DFT results

the reaction chd* → cyclo[CH2CHCHCHCHCH]* + H* on Al-terminated γ-TiAl(110), chd: 1,3-cyclohexadiene by harmonic transition-state theory on r2SCAN+rVV10//rev-vdW-DF2 (remark: the same calculation in rev-vdW-DF2 missed its lab check on barriers; the slab's lower magnetic state isn't used) -> log10 of the forward rate coefficient in s⁻¹ at 200 °C 5.3, log10 of the forward rate coefficient in s⁻¹ at 300 °C 6.5, log10 of the forward rate coefficient in s⁻¹ at 400 °C 7.3, log10 of the reverse reaction rate per site in s⁻¹ at unit coverages and 300 °C 3.6, log10 of the reactive sticking coefficient at 300 °C -4.0
cubic ZrN (Fm-3m, #225), Mo-for-Zr substitution by r2SCAN meta-GGA (remark: not checked against measurements) -> solution energy of Mo relative to bulk Mo and bulk Zr 3.21 eV
gas-phase dissociative ionization e⁻ + CoCp(CO)(N2) → Co(CO)(N2)⁺ + Cp + 2 e⁻ by ωB97M-V//ωB97X-D3(BJ) (remark: not checked against measurements; a ground state's spin is unsure) -> thermochemical threshold Eth(0 K) 9.43 eV
m-HfO2, complex formed by a C-for-O substitution and a C-for-O substitution, charge -2, at a 4-fold site of O and a 3-fold site of O, C1 symmetry, atom: one of the defect's two C, with 1 C and 4 Hf as neighbours by r2SCAN meta-GGA -> on-site force constant along the stiffest axis (all other atoms fixed) 25.9 eV/Å², on-site force constant along the intermediate principal axis (all other atoms fixed) 24.8 eV/Å², on-site force constant along the softest direction (all other atoms fixed) 13.7 eV/Å²